Computed values

Sc4GaAl3N8 in Pm, monoclinic, uniaxial strain ε = -1% along [100] by DFT-PBEsol -> lattice constant a 6.006 Å, length of lattice vector b 3.053 Å, unit-cell parameter c 9.167 Å, D_calc 4.620 g cm⁻³, mean nearest-neighbour distance 2.078 Å, minimum distance from Al to its nearest neighbors 1.989 Å
BiSbSTe2, free-standing 2D crystal by DFT-PBEsol -> lattice constant a 4.165 Å, length of lattice vector b 7.232 Å, mean nearest-neighbour distance 2.939 Å, thickness between the outermost atoms 6.946 Å
Li4Co3WO8 in R-3m, rhombohedral by PBE+U -> lattice constant a 6.059 Å, unit-cell parameter c 14.56 Å
Pd3Au3Sn2 in Pmm2, orthorhombic by DFT (r2SCAN) -> lattice constant a 4.695 Å, length of lattice vector b 5.957 Å, unit-cell parameter c 4.979 Å, D_calc 13.68 g cm⁻³, mean nearest-neighbour distance 2.836 Å, minimum distance from Au to its nearest neighbors 2.816 Å
Ti4CN3 in Cmmm, orthorhombic, uniaxial strain ε = +1.6% along [001] by DFT-PBE -> lattice constant a 6.014 Å, length of lattice vector b 8.524 Å, unit-cell parameter c 3.065 Å, D_calc 5.189 g cm⁻³, mean nearest-neighbour distance 2.126 Å, minimum distance from C to its nearest neighbors 2.112 Å
NdFe2In9 in P6/mmm by DFT-PBE -> lattice constant a 9.119 Å, unit-cell parameter c 3.877 Å
SnPtSe4 in P2/m, monoclinic by r2SCAN+D3(BJ) -> lattice constant a 5.758 Å, length of lattice vector b 3.781 Å, unit-cell parameter c 6.517 Å, D_calc 7.370 g cm⁻³, mean nearest-neighbour distance 2.552 Å, lattice angle β of the conventional cell 91.19 deg
EuBi2Nb2O9 in Cmc2_1, orthorhombic by PBE+U -> lattice constant a 25.43 Å, length of lattice vector b 5.632 Å, unit-cell parameter c 5.679 Å
TiRuNiAl in P4mm, tetragonal by DFT-PBEsol -> lattice constant a 3.037 Å, unit-cell parameter c 5.692 Å, D_calc 7.422 g cm⁻³, mean nearest-neighbour distance 2.553 Å
Gd3Pt5Pd2As4 in C2/m, monoclinic by PBE+U -> lattice constant a 16.00 Å, length of lattice vector b 4.203 Å, unit-cell parameter c 9.372 Å, lattice angle β of the conventional cell 123.7 deg
In3Ag5O4 in C2/m, monoclinic, P = 12 GPa by DFT-PBEsol -> lattice constant a 9.630 Å, length of lattice vector b 6.049 Å, unit-cell parameter c 7.412 Å, D_calc 8.143 g cm⁻³, mean nearest-neighbour distance 2.203 Å, minimum distance from O to its nearest neighbors 2.063 Å
InVO2 in Fd-3m, cubic by PBE+U -> lattice constant a 9.524 Å
CsNiAlF6 in Imma, orthorhombic by PBE+U -> lattice constant a 7.142 Å, length of lattice vector b 7.308 Å, unit-cell parameter c 10.21 Å
Hf3NbO8 in P-4m2, tetragonal by DFT-PBEsol -> lattice constant a 3.548 Å, unit-cell parameter c 10.17 Å, D_calc 9.813 g cm⁻³, mean nearest-neighbour distance 2.052 Å
ordered TlCl0.5I0.5 in P4/mmm, tetragonal by DFT (r2SCAN) -> lattice constant a 4.807 Å, unit-cell parameter c 6.818 Å, D_calc 6.020 g cm⁻³, mean nearest-neighbour distance 3.399 Å
α-Pt2Si, uniaxial strain ε = +1.5% along [001] by DFT-PBE -> lattice constant a 3.951 Å, unit-cell parameter c 6.108 Å, D_calc 14.57 g cm⁻³, mean nearest-neighbour distance 2.497 Å, minimum distance from Si to its nearest neighbors 2.497 Å, d_max from Si to its first coordination shell 2.497 Å; vs experimental value: unstrained Pt2Si (tetragonal, I4/mmm): a = 3.93, c = 5.91 Å; unstrained Pt2Si (α, ZrH2 type, I4/mmm): density 15.196 g/cm³ (at 34 at.% Si, X-ray density)